DFT results

Li on Ga's site next to N on O's site in β-Ga2O3 (C2/m) (charge +2, spin 1/2, on the Ga site with 4 O at a mean 1.84 Å and the O site with 3 Ga at a mean 1.87 Å, about C1 symmetry, nucleus: Ga with 6 O at 1.91 to 2.17 Å, 3.03 Å from the atom with the most spin) was studied in r2SCAN on HSE06 geometries, where its ⁶⁹Ga quadrupolar coupling constant CQ equals -15.1 MHz and its Voronoi spin population of the atom equals 0.009 electrons.

Within PBEsol on HSE06 geometries, a complex of Mn substituting for Ga and Si substituting for Ga in wurtzite gallium(III) nitride (charge 0, spin 5/2, about Cs symmetry, nucleus: Ga with 4 N at 1.91 to 1.96 Å, 3.2 Å from the atom with the most spin, mean of 2 alike) is found to have a ⁶⁹Ga quadrupolar coupling constant CQ of -9.75 MHz and a Voronoi spin population of the atom of 0.013 electrons.